Calculated properties

At the revTPSS level, Ra2ZnSeO6 (Fm-3m) shows a calculated band gap Eg of 0.0 eV.
According to HSE06 hybrid DFT, MoAs₂ (C2/m) ([001]–[010] shear strain: +6.75%) has a calculated band gap Eg of 0.0 eV. In experiments on unstrained MoAs2 (C2/m), the band gap is 0 eV (a metal, no gap).
At the PBEsol+D3(BJ) level, ordered Mg₀.₅Cd₀.₅S₀.₅Te₀.₅ (P3m1) (+1% strain along [0001], no Poisson relaxation) shows a calculated band gap Eg of 0.6 eV.
According to SCAN, GaCd₂LiS₄ (I4̄2m) (+3% (001) biaxial strain) has a calculated band gap Eg of 2.4 eV.
At the HSE06 hybrid DFT level, InTl₃Ba₄Sb₄ (Cm) shows a calculated band gap Eg of 0.9 eV.
At the HISS level, Ru2CuAl (Fm-3m) shows a calculated band gap Eg of 0.0 eV.
At the optPBE-vdW level, C14 Be2Mo (P63/mmc) shows a calculated band gap Eg of 0.0 eV.
According to HSE06 hybrid DFT, AlGa₂NP₂ (I4̄m2) (-1.2% (001) biaxial strain) has a calculated band gap Eg of 1.4 eV.
At the B1WC level, AlGaSe₃ (Cc) shows a calculated band gap Eg of 2.3 eV.
At the HSE06 hybrid DFT level, AlSiCN (P3m1) (-2.4% [112̄0] uniaxial strain) shows a calculated band gap Eg of 4.2 eV.
At the r2SCAN0 level, Ga2AlP2Bi (I-4m2) shows a calculated band gap Eg of 1.4 eV.
According to mBJ, InIrS (Pmn2₁) has a calculated band gap Eg of 0.7 eV.
At the DD-r2SCANH+SOC level, GaAlB3N5 (R3m) (at 20 GPa) shows a calculated band gap Eg of 4.1 eV.
According to DFT-LDA, PbB2HfSe6 (R-3) has a calculated band gap Eg of 0.8 eV.
At the r2SCAN meta-GGA level, Ag3In (I4/mmm) shows a calculated band gap Eg of 0.0 eV.
At the TASK level, BiAsSe₃ (R3m) (3 GPa) shows a calculated band gap Eg of 0.6 eV.
At the SCAN0 level, HfMgN₂ (R3̄m) (10 GPa) shows a calculated band gap Eg of 3.2 eV.
According to HISS, HgNa₂SiS₄ (I4̄2m) (-3% [110] uniaxial strain) has a calculated band gap Eg of 2.9 eV.
According to WC, Hg₅CdS₂Se₄ (P1) has a calculated band gap Eg of 0.0 eV.
At the DD-r2SCANH level, Sc₄Ba₃O₉ (R3̄) shows a calculated band gap Eg of 6.0 eV.
According to HSE06@PBE, defect chalcopyrite Al₂HgTe₄ has a calculated band gap Eg of 1.8 eV.
At the r2SCAN50 level, ordered In₀.₇₅Ga₀.₂₅P₀.₇₅As₀.₂₅ (Pm) (-1.5% (001) biaxial strain) shows a calculated band gap Eg of 3.5 eV.
At the optB86b-vdW level, TaRu3 (I4/mmm) (on the lattice of WRu3) shows a calculated band gap Eg of 0.0 eV.
According to PBE0, ordered In₀.₅Al₂.₅N₂As (R3) (+2.4% (0001) biaxial strain) has a calculated band gap Eg of 2.2 eV.
According to HSE06 hybrid DFT, BaScSe2F (P4/mmm) (on the lattice of BaScS2F) has a calculated band gap Eg of 1.6 eV.
According to HSE06 hybrid DFT, ordered Cd₀.₂Hg₀.₄Zn₀.₄Se (I4̄m2) (-2% (001) biaxial strain) has a calculated band gap Eg of 0.9 eV.
According to HSE06 hybrid DFT, BiZnTa (I4/mmm) has a calculated band gap Eg of 0.0 eV.
According to M06-SX, ordered Si₀.₅Ge₀.₅ (Fmmm) has a calculated band gap Eg of 0.3 eV. In experiments on Si0.5Ge0.5 (alloy, amorphous), the optical gap is 1.43 eV (film, hydrogenated a-Si,Ge:H, about 50 at.% Ge, magnetron sputtered, Tauc plot).
At the HSE06 hybrid DFT level, Sn3Pb5O12 (P1) shows a calculated band gap Eg of 1.7 eV.
According to DFT (PBEsol), LuNaK₂F₆ (I4/m) has a calculated band gap Eg of 5.7 eV.
According to HSE06 hybrid DFT, Mg₂BaO₃ (Immm) (-0.8% (100) biaxial strain) has a calculated band gap Eg of 4.8 eV.
At the r2SCAN meta-GGA level, SrMg2Bi2 (P-3m1) shows a calculated band gap Eg of 1.1 eV.